DFT results

Q: What does r2SCAN give for MgCd2HgS4 (Pm, #6) (under uniaxial strain of +2.4% in the [001] direction, other dimensions fixed)?
A: The mean distance to the nearest neighbour is 2.520 Å, the shortest distance from Mg to its first shell of neighbours is 2.469 Å and the longest distance from Mg to its first shell of neighbours is 2.489 Å.

Q: What does r2SCAN give for Ga4AsBi3 (I-42m, #121) (same cell size and shape as Ga4AsSb3)?
A: The mean distance to the nearest neighbour is 2.520 Å and the mean distance from the Bi site to its 4 nearest neighbours is 2.668 Å.

Task: estimate the r2SCAN result for Al2S2Te (I41md, #109) (remark: doubtful: two programs disagree under PBEsol).
Answer: mean distance to the nearest neighbour 2.338 Å and lattice constant c 10.19 Å

Q: What does r2SCAN give for TaCu2Al (P4/mmm, #123) (same cell size and shape as TaCo2Al)?
A: The mean distance to the nearest neighbour is 2.494 Å and the mean distance from the Cu site to its 13 nearest neighbours is 2.649 Å.

Task: estimate the PBEsol result for ZnTiIrGa (F-43m) (on the lattice of MgTiIrGa).
Answer: mean distance to the nearest neighbour 2.674 Å and mean distance from the Zn site to its 8 nearest neighbours 2.674 Å

Q: What does r2SCAN give for Hg4ZnSe2Te3 (R3m) (-3% biaxial strain in the (11-20) plane, other dimensions held)?
A: The mean distance to the nearest neighbour is 2.656 Å, the shortest distance from Hg to its first shell of neighbours is 2.607 Å and the longest distance from Hg to its first shell of neighbours is 2.760 Å.

Q: What does r2SCAN give for NiZn8 (I4/mmm, #139) (same cell size and shape as NiAg8)?
A: The mean distance to the nearest neighbour is 2.726 Å and the mean distance from the Zn site to its 12 nearest neighbours is 2.871 Å.

Task: estimate the r2SCAN result for Cu2GeS2Te (Imm2, #44) (under uniaxial strain of +2% in the [010] direction, other dimensions fixed).
Answer: mean distance to the nearest neighbour 2.340 Å, shortest distance from Te to its first shell of neighbours 2.632 Å and longest distance from Te to its first shell of neighbours 2.633 Å